First-principles data

Cu5In in Cmmm, Zn substituting for Cu (site 1 of 3), 1 in 30; MACE-MPA-0 (machine-learned potential); energy of substitution: -0.01 eV
WTi2VC4, film, in (11-20) orientation,, ~8 Å thick, outermost Ti replaced by Hf; r2SCAN; E_vac − E_F: 3.76 eV